## low-cristobalite SiO₂(101) with 4.9 single silanol groups per square nanometre, reaction O-Sb(OEt)2* + H → O-Sb(OEt)* + EtOH (ligand's removal by a hydrogen atom; following O-H* + Sb(OEt)3 → O-Sb(OEt)2* + EtOH; the grafted Sb is bonded to one O of the surface), 1.63 nm² surface cell
r2SCAN+rVV10 results
qB(reacting Sb, TS): 1.82 e
qB(reacting O, TS): -1.09 e
qB(reacting H, TS): 0.06 e